Simulation summary

Q: What does DFT (LDA) give for the (100) surface of Ag7Al in I4/mmm (6.1 Å film)?
A: The E$_{vac}$ − E$_F$ is 4.5 eV.

Task: estimate the DFT (LDA) result for an InPd(001) slab in P2$_1$3 (10.4 Å slab).
Answer: E$_{vac}$ − E$_F$ 4.6 eV

Task: estimate the HLE17 result for an Al$_4$MgSr(10-10) slab in P6/mmm (4.0 Å slab).
Answer: E$_{vac}$ − E$_F$ 4.9 eV

Task: estimate the DFT (r2SCAN) result for an AsNpTe(100) slab in P4/nmm (8.1 Å slab) (remark: doubtful: the cell isn't fully relaxed).
Answer: E$_{vac}$ − E$_F$ 4.6 eV

Task: estimate the DFT (PBEsol) result for a Nb$_2$Te$_3$(010) slab in C2/m (5.5 Å slab).
Answer: E$_{vac}$ − E$_F$ 4.6 eV

Q: What does DFT (r2SCAN) give for a NTi$_3$Zn$_2$(001) slab in P4$_1$32 (8.4 Å slab)?
A: The E$_{vac}$ − E$_F$ is 3.7 eV.

Q: What does DFT (LDA) give for the (110) surface of HfTiMoCo in F-43m (6.6 Å film)?
A: The E$_{vac}$ − E$_F$ is 4.2 eV.

Task: estimate the DFT (LDA) result for an Au$_6$Cu$_5$Ni(001) slab in Immm (6.0 Å slab).
Answer: E$_{vac}$ − E$_F$ 5.3 eV

Task: estimate the r2SCAN+rVV10 result for an AsCaCu(11-20) slab in P-6m2 (10.2 Å slab) (remark: doubtful).
Answer: E$_{vac}$ − E$_F$ 3.8 eV

Task: estimate the DFT (PBEsol) result for an AsSb$_3$Sc$_6$Se$_2$(010) slab in C2/m (5.9 Å slab).
Answer: E$_{vac}$ − E$_F$ 3.9 eV

Task: estimate the hybrid DFT (HSE06) result for a CoPt$_2$(110) slab in I4/mmm (3.8 Å slab).
Answer: E$_{vac}$ − E$_F$ 5.2 eV

Q: What does hybrid DFT (HSE06) give for a CaGe$_4$In$_2$Ir$_4$(100) slab in I-42m (10.3 Å slab) (remark: doubtful: this k-mesh is coarse for a metal)?
A: The E$_{vac}$ − E$_F$ is 4.5 eV.

Task: estimate the r2SCAN+D3(BJ) result for an ultrathin sheet of Hf$_2$Se$_{10}$VZr$_2$ in C2/m (number of layers: 1).
Answer: E$_{vac}$ − E$_F$ 5.9 eV

Task: estimate the hybrid DFT (HSE06) result for an Al$_4$IrNiRh$_2$(10-10) slab in R-3m (6.0 Å slab).
Answer: E$_{vac}$ − E$_F$ 4.5 eV

Task: estimate the DFT (r2SCAN) result for a Co$_3$Cu$_4$(100) slab in I4mm (3.7 Å slab).
Answer: E$_{vac}$ − E$_F$ 4.3 eV

Q: What does r2SCAN+rVV10 give for the (10-11) surface of Ca4Au2Ge in R-3m (4.3 Å film)?
A: The E$_{vac}$ − E$_F$ is 2.6 eV.